Computed values

| crystal | space group | method | result |
|---|---|---|---|
| K₂RbBAs₂ | C2/c | r²SCAN+rVV10 | nearest-neighbour bond length d(B–As) 1.87 Å; nearest-neighbour bond length d(K–B) 3.10 Å; nearest-neighbour bond length d(Rb–B) 3.34 Å |
| DyGdLi₂F₈ | I4̄ | DFT (r2SCAN) | nearest-neighbour bond length d(Li–F) 1.89 Å; nearest-neighbour bond length d(Dy–F) 2.24 Å; nearest-neighbour bond length d(Gd–F) 2.29 Å |
| Co$_{2}$PdGe$_{2}$ | P4/mbm | DFT (r2SCAN) | nearest-neighbour bond length d(Co–Ge) 2.41 Å; nearest-neighbour bond length d(Pd–Ge) 2.57 Å |
| Y7Cu2Te2 | Imm2 | DFT (r2SCAN) | nearest-neighbour bond length d(Y–Cu) 2.86 Å; nearest-neighbour bond length d(Y–Te) 3.13 Å |